DFT results

crystal, system, method, remark, lg(k_fwd/s⁻¹) at 200 °C, lg(k_fwd/s⁻¹) at 300 °C, lg(k_fwd/s⁻¹) at 400 °C
the reaction TaCl5* → TaCl4* + Cl* on Al-terminated Al3Ta(110) precovered with 17.9 Ta per nm², 1.4 nm² cell, harmonic transition-state theory on RPBE//rev-vdW-DF2, "an adsorbed state may be short-lived; it may split as it lands; may be too fast, as any rise to the separated fragments isn't counted; further bonds break past the saddle", 12.4, 12.4, 12.4